| Formula | Space group | Case | Method | Result |
|---|---|---|---|---|
| MgAl7 | R-3m | - | GGA-PBEsol | lattice constant a 2.894 Å; lattice constant c 55.82 Å |
| monoclinic As2Se3 | P2_1/c | ultrathin sheet, 2 layers | LDA | hole conductivity effective mass (directional harmonic mean) 0.363 m0 |
| rhombohedral AlSb | R-3m | ultrathin sheet, 1 layer | r²SCAN+D4 | energy of cleavage 0.35 J m⁻² |
| rhombohedral C3HfNbTa2 | R3m | neutral niobium antisite on the tantalum site (6-fold site), 28-atom cell, from the pure elements | PET-OMAD-S (machine-learned potential) | formation energy E_f 0.15 eV |